{"compound": "bare (101) face of anatase-phase TiO2", "system": "reaction Hf(NMe2)4 → Hf(NMe2)3* + NMe2* (dissociative adsorption), 1.16 nm² cell", "method": "HSE06-D3(BJ)//r²SCAN+rVV10", "remark": "r2SCAN+rVV10 missed its lab check on barriers; a higher saddle may lie on the way; a lower path may exist; crowded by its periodic images", "activation energy from the adsorbed state [eV]": 0.79, "transition-state energy relative to the separated reactants [eV]": -3.04, "reverse reaction barrier [eV]": 0.06, "overall activation energy, largest rise from any state to a later one [eV]": 0.79}
{"compound": "splitting of surface-bound SiH into hydrogen and silicon adatoms on the (110) face of molybdenum precovered with 6.2 bromine atoms per square nanometer", "system": "1.12 nm² cell", "method": "rev-vdW-DF2", "breaking Si-H bond distance at the TS [Å]": 2.23, "ν‡ (magnitude of the imaginary frequency, fixed slab) [cm⁻¹]": 481, "net Bader charge on the adsorbate in the activated complex [e]": -0.39, "ZPE correction to the forward barrier [eV]": -0.07}
{"compound": "Al(C2H5)F(a) → AlF(a) + C2H5(a), NiAl(110), Al/Ni termination", "method": "harmonic transition-state theory on RPBE//rev-vdW-DF2", "remark": "the saddle has no imaginary mode on a rigid slab", "lg(k_fwd/s⁻¹) at 200 °C": 1.6, "lg(k_fwd/s⁻¹) at 300 °C": 3.5, "lg(k_fwd/s⁻¹) at 400 °C": 4.8, "log10 of the site-normalized backward rate constant in s⁻¹ at unit coverages, 300 °C": 9.5}
{"compound": "one Li atom on free-standing monolayer 1H-WS2 with O in place of one S of the upper face", "method": "RPBE on r²SCAN+rVV10 geometries", "remark": "the same calculation in r2SCAN+rVV10 missed its lab check", "binding energy at the most stable site, relative to the free atom (positive = bound) [eV]": 1.29, "saddle-point energy for passing through, measured from the free-atom limit [eV]": 4.07, "energy of the most strongly bound site measured from the adatom state on the pristine sheet [eV]": -0.34, "transition-state energy for passing through the sheet, relative to an adatom on the pristine sheet [eV]": 5.02}
{"compound": "α-quartz silicon(IV) oxide", "system": "N_i, charge -2, spin 1/2, about C1 symmetry, nucleus: Si with 4 O at 1.68 to 1.76 Å and 1 N at 1.73 Å, 1.73 Å from the atom with the most spin", "method": "DFT-HSE06", "remark": "this charge is never the stable one; the isotropic part lacks core polarization", "²⁹Si isotropic hyperfine coupling constant [MHz]": 34.5, "²⁹Si anisotropic hyperfine parameter b (with A∥ = a + 2b) [MHz]": -3.75}
{"compound": "columbium", "space_group": "Im-3m", "system": "free-standing 0.5 nm thick (100) film, 3 atomic layers", "method": "RPBE on rescaled r²SCAN geometries", "density of states at the Fermi level [states/(eV atom)]": 1.02}
{"compound": "CCHCHCHC* dissociation into CHCHCHC* and C* on Ru(0001) with 3.9 preadsorbed N atoms per nm²", "system": "1.02 nm² cell", "method": "r²SCAN+rVV10//rev-vdW-DF2", "remark": "the same calculation in rev-vdW-DF2 missed its lab check on clean surfaces' barriers; the layer rearranges into a higher form than its reference, and a lower one may exist; the search may have missed a lower arrangement of the layer", "activation energy (Ea) relative to the adsorbed reactant state [eV]": 1.92, "reverse barrier referenced to the products adsorbed separately [eV]": 0.87, "transition-state energy relative to that on the clean surface, both referenced to the gas phase [eV]": 1.31}
{"compound": "two-atom system of uncharged Si and Pt in free space", "system": "lowest electronic state found, head-on collision, by centre-of-mass energy", "method": "scalar-relativistic ωB97M-V", "remark": "not checked against measurements", "minimum interatomic separation R_min in a collision at 1000 eV [Å]": 0.574, "minimum interatomic separation R_min in a collision at 3000 eV [Å]": 0.402}
{"compound": "tetragonal (P42/nmc) Hf0.5Zr0.5O2", "system": "stress-free, one quasi-random Hf16Zr16O64 cell", "method": "DFT-PBEsol", "remark": "the same calculation in r2SCAN+rVV10 missed its lab check", "energy above the polar orthorhombic phase (Pca2_1) [meV per formula unit]": 50.5}
{"compound": "nitrided SiO2 on Si0.75Ge0.25(110) strained to Si", "system": "Si atom (bonded to 4 Si at 2.31 to 2.42 Å; 0.9 Å into the Si0.75Ge0.25 from the interface) in a stack", "method": "DFT-HSE06", "remark": "one small model of the interface", "ground-state intrinsic atomic orbital (IAO) charge on the silicon atom [e]": -0.19}
{"compound": "NHN* dissociation to NH* + N* at the (211) surface of rhodium", "method": "RPBE//rev-vdW-DF2", "activation energy (Ea) relative to the adsorbed reactant state [eV]": 0.46}
{"compound": "an isolated pair of neutral Y and Pb atoms", "system": "lowest electronic state found, head-on collision, by centre-of-mass energy", "method": "scalar-relativistic PBE0", "remark": "not checked against measurements; lacks spin-orbit coupling, which matters here", "minimum interatomic separation R_min in a collision at 1 eV [Å]": 2.213, "minimum interatomic separation R_min in a collision at 3 eV [Å]": 2.078, "minimum interatomic separation R_min in a collision at 10 eV [Å]": 1.845, "minimum interatomic separation R_min in a collision at 30 eV [Å]": 1.577, "minimum interatomic separation R_min in a collision at 100 eV [Å]": 1.260}